First-principles data

CrTiS2 (P-3m1)
functional: DFT-PBE
shear modulus: 71 GPa
Young's modulus: 167 GPa

Ba2AuN (Fd-3m)
functional: r2SCAN+rVV10
shear modulus: 20 GPa
Young's modulus: 53 GPa

PbMg(CO3)2 (R-3)
functional: DFT (r2SCAN)
volume: 11.6 Å³/atom

Rb2V2O3S2 (C2/m)
functional: r2SCAN+rVV10
bulk modulus: 55 GPa